PBEsol on r2SCAN geometries predicts that amorphous TaC with one added V atom (starting positions at the largest voids, after relaxation, mean over sites) (remark: the same calculation in r2SCAN missed its lab check; a learned potential made the glass; the glass settled further at some sites; single hops understate the barrier to diffusion) has a minimum migration energy for one hop of 1.76 eV.
PBEsol on r2SCAN geometries gives an added Ge atom in a-W39Si23N38 (starting positions at the largest voids, after relaxation, mean over sites) (remark: the same calculation in r2SCAN missed its lab check; a learned potential made the glass; the glass settled further at some sites; single hops understate the barrier to diffusion) a minimum migration energy for one hop of 1.37 eV and a solution energy at the transition state of the lowest-barrier hop (bulk Ge reference) of 1.90 eV.
PBEsol on r2SCAN geometries gives an added Nb atom in a-Ti42Si8N50 (starting positions at the largest voids, after relaxation, mean over sites) (remark: the same calculation in r2SCAN missed its lab check; a learned potential made the glass; some hops end in hardly any well; single hops understate the barrier to diffusion) a minimum migration energy for one hop of 1.30 eV and a solution energy at the transition state of the lowest-barrier hop (bulk Nb reference) of 0.53 eV.
PBEsol on r2SCAN geometries gives an added Hf atom in a-Ru50Zr50 (starting positions at the largest voids, after relaxation, mean over sites) (remark: the same calculation in r2SCAN missed its lab check; a learned potential made the glass; other atoms move most in some hops; single hops understate the barrier to diffusion) a minimum migration energy for one hop of 1.28 eV.
RPBE on r2SCAN geometries gives an extra K atom in amorphous NbN (relaxed from the largest voids, mean over sites) (remark: the same calculation in r2SCAN missed its lab check; a learned potential made the glass; some hops end in hardly any well; the glass settled further at some sites; single hops understate the barrier to diffusion) a minimum migration energy for one hop of 3.32 eV and a solution energy at the transition state of the lowest-barrier hop (bulk K reference) of 6.00 eV.
RPBE on r2SCAN geometries predicts that an added Sn atom in a-MoN (starting positions at the largest voids, after relaxation, mean over sites) (remark: the same calculation in r2SCAN missed its lab check; a learned potential made the glass; other atoms move most in some hops; some hops don't start from their lowest state; single hops understate the barrier to diffusion) has a minimum migration energy for one hop of 1.59 eV and a solution energy at the transition state of the lowest-barrier hop (bulk Sn reference) of 3.35 eV.
PBEsol on r2SCAN geometries predicts that an added Ta atom in a-W39Si23N38 (starting positions at the largest voids, after relaxation, mean over sites) (remark: the same calculation in r2SCAN missed its lab check; a learned potential made the glass; the glass settled further at some sites; other atoms move most in some hops; single hops understate the barrier to diffusion) has a minimum migration energy for one hop of 1.82 eV and a solution energy at the transition state of the lowest-barrier hop (bulk Ta reference) of 0.89 eV.
PBEsol on r2SCAN geometries gives an added Re atom in a-Mo2C (starting positions at the largest voids, after relaxation, mean over sites) (remark: the same calculation in r2SCAN missed its lab check; a learned potential made the glass; other atoms move most in some hops; single hops understate the barrier to diffusion) a minimum migration energy for one hop of 2.17 eV and a solution energy at the transition state of the lowest-barrier hop (bulk Re reference) of 3.37 eV.
PBEsol on r2SCAN geometries gives an added B atom in a-Cu50Zr50 (starting positions at the largest voids, after relaxation, mean over sites) (remark: the same calculation in r2SCAN missed its lab check; a learned potential made the glass; single hops understate the barrier to diffusion) a minimum migration energy for one hop of 0.87 eV.
PBEsol on r2SCAN geometries predicts that an added Zn atom in a-Pd80Si20 (starting positions at the largest voids, after relaxation, mean over sites) (remark: the same calculation in r2SCAN missed its lab check; a learned potential made the glass; single hops understate the barrier to diffusion) has a minimum migration energy for one hop of 0.78 eV.
RPBE on r2SCAN geometries gives an extra Re atom in amorphous Ru50Ti50 (relaxed from the largest voids, mean over sites) (remark: the same calculation in r2SCAN missed its lab check; a learned potential made the glass; other atoms move most in some hops; single hops understate the barrier to diffusion) a minimum migration energy for one hop of 1.00 eV.
r²SCAN gives an added Y atom in a-Hf41Si11N48 (starting positions at the largest voids, after relaxation, mean over sites) (remark: this method missed its lab check; a learned potential made the glass; some hops end in hardly any well; single hops understate the barrier to diffusion) a minimum migration energy for one hop of 1.46 eV and a solution energy at the transition state of the lowest-barrier hop (bulk Y reference) of 1.32 eV.
r²SCAN predicts that an extra W atom in amorphous W64B20N16 (relaxed from the largest voids, mean over sites) (remark: this method missed its lab check; a learned potential made the glass; other atoms move most in some hops; single hops understate the barrier to diffusion) has a minimum migration energy for one hop of 2.42 eV and a solution energy at the transition state of the lowest-barrier hop (bulk W reference) of 3.17 eV.
r²SCAN predicts that an extra Sn atom in amorphous Ru46W28N26 (relaxed from the largest voids, mean over sites) (remark: this method missed its lab check; a learned potential made the glass; other atoms move most in some hops; some hops don't start from their lowest state; some hops end in hardly any well; single hops understate the barrier to diffusion) has a minimum migration energy for one hop of 1.63 eV and a solution energy at the transition state of the lowest-barrier hop (bulk Sn reference) of 2.12 eV.
r²SCAN gives an added Re atom in a-Ti35Al15N50 (starting positions at the largest voids, after relaxation, mean over sites) (remark: this method missed its lab check; a learned potential made the glass; single hops understate the barrier to diffusion) a minimum migration energy for one hop of 1.78 eV and a solution energy at the transition state of the lowest-barrier hop (bulk Re reference) of 4.00 eV.
RPBE on r2SCAN geometries predicts that an added Ge atom in a-Hf41Si11N48 (starting positions at the largest voids, after relaxation, mean over sites) (remark: the same calculation in r2SCAN missed its lab check; a learned potential made the glass; single hops understate the barrier to diffusion) has a minimum migration energy for one hop of 0.83 eV and a solution energy at the transition state of the lowest-barrier hop (bulk Ge reference) of 1.84 eV.
r²SCAN predicts that an extra Bi atom in amorphous Ni50Zr50 (relaxed from the largest voids, mean over sites) (remark: this method missed its lab check; a learned potential made the glass; single hops understate the barrier to diffusion) has a minimum migration energy for one hop of 1.22 eV.
r²SCAN gives an added Ge atom in a-W2C (starting positions at the largest voids, after relaxation, mean over sites) (remark: this method missed its lab check; a learned potential made the glass; single hops understate the barrier to diffusion) a minimum migration energy for one hop of 2.36 eV.
RPBE on r2SCAN geometries predicts that an added Zn atom in a-Hf41Si11N48 (starting positions at the largest voids, after relaxation, mean over sites) (remark: the same calculation in r2SCAN missed its lab check; a learned potential made the glass; some hops don't start from their lowest state; other atoms move most in some hops; single hops understate the barrier to diffusion) has a minimum migration energy for one hop of 0.86 eV and a solution energy at the transition state of the lowest-barrier hop (bulk Zn reference) of 1.79 eV.
RPBE on r2SCAN geometries gives an added Pt atom in a-TiB2 (starting positions at the largest voids, after relaxation, mean over sites) (remark: the same calculation in r2SCAN missed its lab check; a learned potential made the glass; the glass settled further at some sites; single hops understate the barrier to diffusion) a minimum migration energy for one hop of 1.95 eV.
RPBE on r2SCAN geometries predicts that an added Bi atom in a-W2C (starting positions at the largest voids, after relaxation, mean over sites) (remark: the same calculation in r2SCAN missed its lab check; a learned potential made the glass; other atoms move most in some hops; single hops understate the barrier to diffusion) has a minimum migration energy for one hop of 1.84 eV.
PBEsol on r2SCAN geometries gives an added Mg atom in a-Ru70Ta30 (starting positions at the largest voids, after relaxation, mean over sites) (remark: the same calculation in r2SCAN missed its lab check; a learned potential made the glass; other atoms move most in some hops; some hops don't start from their lowest state; single hops understate the barrier to diffusion) a minimum migration energy for one hop of 1.88 eV.
PBEsol on r2SCAN geometries gives an added Be atom in a-TiN (starting positions at the largest voids, after relaxation, mean over sites) (remark: the same calculation in r2SCAN missed its lab check; a learned potential made the glass; single hops understate the barrier to diffusion) a minimum migration energy for one hop of 1.12 eV and a solution energy at the transition state of the lowest-barrier hop (bulk Be reference) of 0.64 eV.
PBEsol on r2SCAN geometries gives an extra Pd atom in amorphous Ru50Ti50 (relaxed from the largest voids, mean over sites) (remark: the same calculation in r2SCAN missed its lab check; a learned potential made the glass; single hops understate the barrier to diffusion) a minimum migration energy for one hop of 1.29 eV.